Calculated properties

DFT-HSE06 run on Tl2SCl4Br2 (space group No. 139), using the Cs2SCl4Br2 cell parameters finished: me* = 0.69 m_e
DFT-r2SCAN run on AgCuGa2Te3Se (space group No. 1), ordered P1 structure with 67% unlike-atom pairs finished: average volume per atom = 27.5 Å^3/atom
DFT-HSE06 run on Mg2BeCd3Te6 (space group P3m1), -1.5% biaxial strain in the (0001) plane, other dimensions held finished: me* = 0.15 m_e
DFT-PBEsol run on strontium manganese fluoride Sr2MnF6 (space group No. 64), using the Sr2CuF6 cell parameters finished: me* = 1.17 m_e
DFT-PBEsol run on tantalum titanium molybdenum silicide Ta2TiMoSi4 (space group No. 25) finished: average volume per atom = 15.1 Å^3/atom
DFT-r2SCAN run on magnesium zinc sulfide Mg2Zn3S5 (space group No. 44) finished: me* = 0.23 m_e
DFT-r2SCAN run on tetragonal CsAuBr3 perovskite (space group No. 139), ε_biax = -1.6% in the (001) plane finished: average volume per atom = 33.9 Å^3/atom
DFT-r2SCAN run on FeCo5Zn2 (space group I4/mmm) finished: D(E) averaged from about 0.2 eV below to about 0.2 eV above EF = 0.556 states/eV per atom, spin polarisation of the electronic states near the Fermi level = -46.06 %, largest local magnetic moment (spin contribution) = 2.926 μ_B
DFT-r2SCAN run on C14H12O8S4 (space group No. 2) finished: me* = 3.07 m_e
DFT-r2SCAN run on intermetallic CoNi3 (space group No. 139) finished: D(E) averaged from about 0.2 eV below to about 0.2 eV above EF = 1.146 states/eV per atom, Fermi velocity averaged over the Fermi surface = 2.796 10⁵ m/s, spin polarisation of the electronic states near the Fermi level = -76.81 %, arithmetic mean of the Voigt and Reuss shear moduli = 99.49 GPa, Hill-averaged Young's modulus = 259.5 GPa, C11 = 285.7 GPa
DFT-PBEsol run on Rb2Pb2PAs (space group No. 156) (remark: without LO-TO splitting) finished: highest-frequency Γ mode without LO–TO splitting = 259 1/cm
DFT-PBEsol run on intermetallic CoNi2 (space group No. 164) finished: lowest optical phonon frequency at Γ (imaginary shown as negative) = 125.1 1/cm